Q: What does ωB97M-V//ωB97X-D3(BJ) give for the reaction Ir(C2H4)(g) → Ir(g) + C2H4(g) (remark: not checked against measurements; includes a large, rough spin-orbit shift)?
A: The BDE at 0 K is 1.90 eV.

Task: estimate the transition-state theory on optB88-vdW//r2SCAN+rVV10 result for the reaction [C2H3O2]* + Ru(dmpd)2 → dmpd* + [C2H3O2]Ru(dmpd) (Ru(dmpd)2 = bis(2,4-dimethylpentadienyl)ruthenium) at a full inhibitor layer of acetic acid (bound by AcOH + OH* → C2H3O2* + H2O; 3.4 per nm²) on amorphous SiO2 with 4.1 OH per nm² (1.45 nm² cell, gas at 10 Pa) (remark: not checked against measurements; a higher saddle may lie on the way; from a constrained structure, not a true saddle; one patch of a glass that a learned potential made; the slab has a lower form; with estimated vibrations).
Answer: log k (base 10, k in s⁻¹) for the surface reaction from the adsorbed state at 250 °C -20.5

Q: What does r2SCAN+rVV10 give for the reaction 1/2 Cl2(g) → Cl(surface) on initially clean GaAs(110) after adsorption of 4.4 Cl atoms per nm² (1.35 nm² cell) (remark: this method missed its lab check on metals; a rebuilt layer, which a real surface needn't reach)?
A: The mean energy of reaction for building up this coverage from zero is -1.93 eV and the coverage-averaged reaction energy, 3.0 nm⁻² → this coverage is -2.14 eV.

Task: estimate the r2SCAN ΔSCF result for the O(i)–C(Al) center in α-alumina [R-3c, rhombohedral] (charge +1, atom: Al with 5 O at 1.81 to 1.94 Å, 3.8 Å from the defect) (remark: such values missed their lab check, which had only other elements).
Answer: Al 2p core-level shift relative to the perfect crystal 0.80 eV, initial-state term of ΔEB(Al 2p) (defective minus perfect crystal) 0.81 eV and final-state relaxation contribution to the Al 2p BE shift from the perfect-lattice value -0.01 eV